Computed values

Crystal; System; Method; Remark; Total cross section for ionization by electron impact at 100 eV [Å²]; Total cross section for ionization by electron impact at 200 eV [Å²]; Total cross section for ionization by electron impact at 500 eV [Å²]; Total cross section for ionization by electron impact at 1000 eV [Å²]
gaseous Si(CH2SiMe3)(OMe)3; name: trimethoxy(trimethylsilylmethyl)silane; binary-encounter-Bethe (BEB) theory on G0W0 levels//ωB97X-D3(BJ); not checked against measurements; 32.4; 25.8; 15.2; 9.20